{"formula": "hydroxylated α-cristobalite SiO2(101) (single silanols, 4.9 OH/nm²)", "case": "band of the antisymmetric Hf-Cl stretch of Cl bonded to Hf (one mode per cell) at the reacting site after the step Sn-O-H* + HfCl4 → Sn-O-HfCl3* + HCl (earlier: SnCl4 binds at O-H and loses Cl as HCl, then H2O replaces the grafted group's Cl with OH, releasing HCl (three times)), cell area 1.6 nm²", "xc": "r2SCAN+rVV10", "remark": "not checked against measurements; the product may have lower forms; less sure, as it couples to atoms that were held", "infrared intensity (per cell, field normal to the surface) [km/mol]": 0.0}